DFT results

Q: What does r2SCAN give for V4C3 (Cmmm)?
A: The bulk elastic modulus is 257 GPa.

Task: estimate the r2SCAN result for Ta4Co4Si7 (I4/mmm) (remark: the magnetic order is undecided).
Answer: maximum on-site magnetic moment 0.19 μB, net magnetization 0.00 T, magnitude of the spin polarisation of the Fermi-level density of states 0.00 % and E(lowest non-FM order) − E(FM) -2 meV per magnetic atom

Q: What does r²SCAN+rVV10 give for the orthorhombic Ru4Si3 (001)/rhombohedral Ni3S2 (10-11) interface?
A: The work of separation per unit area is 2.54 J m⁻², the shortest nearest-neighbour distance across the interface is 2.26 Å and the work function of Ru4Si3 minus that of Ni3S2 is -0.137 eV.

Q: What does r²SCAN+rVV10 give for the orthorhombic Nb5B6 (010)/fcc Cu (111) interface, lattice match 3?
A: The work of separation per unit area is 3.78 J m⁻², the shortest nearest-neighbour distance across the interface is 2.49 Å and the work function of Nb5B6 minus that of Cu is -0.711 eV.

Task: estimate the r²SCAN+rVV10 result for Fm-3m Pd(111) on R-3m AgInO2(01-12).
Answer: shortest nearest-neighbour distance across the interface 2.08 Å and dipole-induced potential shift at the interface 0.444 eV

Q: What does r²SCAN+rVV10 give for Pm-3m LaZn(110) on Pca21 CoAsS(010)?
A: The shortest nearest-neighbour distance across the interface is 2.39 Å and the dipole-induced potential shift at the interface is -1.96 eV.

Q: What does r²SCAN+rVV10 with HSE06 band edges give for Fm-3m Ag(111) on Cm B4C(010) (remark: this method failed a lab check: a barrier's change between two metals on one substrate)?
A: The electron barrier height is 2.40 eV and the hole barrier height is 1.38 eV.

Task: estimate the r²SCAN+rVV10 with HSE06 band edges result for fcc Pt (111) on monoclinic Al2Ge2O7 (11-1) (remark: this method failed a lab check: a barrier's change between two metals on one substrate).
Answer: electron barrier height 1.92 eV and hole barrier height 3.74 eV

Task: estimate the r²SCAN+rVV10 result for Cmcm KCuO2(110) on R-3 Ba2BiSbO6(0001).
Answer: work of separation per unit area 0.651 J m⁻², shortest nearest-neighbour distance across the interface 2.61 Å and dipole-induced potential shift at the interface -0.572 eV

Q: What does r²SCAN+rVV10 give for the cubic Pd3Sn (111)/cubic SrTe (100) interface?
A: The shortest nearest-neighbour distance across the interface is 2.76 Å and the dipole-induced potential shift at the interface is 1.55 eV.

Q: What does r²SCAN+rVV10 with HSE06 band edges give for the tetragonal AgInSe2 (110)/cubic Cs2TeCl6 (110) heterojunction?
A: The valence band discontinuity ΔE_v (positive if higher in AgInSe2) is 1.88 eV and the conduction band discontinuity ΔE_c (positive if higher in AgInSe2) is -0.425 eV.

Task: estimate the r²SCAN+rVV10 result for the zircon-type CaCrO4 (101)/hexagonal WSe2 (0001) interface.
Answer: work of separation per unit area 0.339 J m⁻², shortest nearest-neighbour distance across the interface 3.08 Å and dipole-induced potential shift at the interface -0.167 eV